First-principles data

## F on N's site with added H near the interface of Si3N4 on the polar faces of GaN, 1.2 Å into the GaN from its (0001) gallium-face interface with Si₃N₄ (interface 1)
r2SCAN results
remark: one site in one model; one charge is only metastable; includes a wider rearrangement of the stack; its rebonding leaves an atom further out short of a bond; the same calculation in HSE06 missed its lab check
(+1/0) charge transition level above the VBM of GaN: 3.73 eV
(+1/-1) charge transition level above the VBM of GaN: 3.19 eV
(0/-1) charge transition level above the VBM of GaN: 2.64 eV

## V_Ga near the SiO₂/GaN interface on the polar faces of GaN, in GaN, 3.9 Å from interface 2 (GaN (000-1), N face, against SiO₂), 4 N neighbours
TASK results
remark: one site in one model; the defect moves or rebonds away from this site; not converged with the cell's size; an unsure charge correction; the same calculation in HSE06 missed its lab check
(+3/0) charge transition level above the VBM of GaN: 0.49 eV